crystal, space group, functional, remark, magnetization M [μB/atom]
NdBi3O4Cl4, Pmm2, HSE06, 4f moments left out, 0.00
InScZr₂, I4/mmm, r²SCAN, -, 0.00
As₄Si₂Sr₃, C2/c, r²SCAN+rVV10, -, 0.00
AlGe₃S₂₁Y₉, R3, r²SCAN, -, 0.00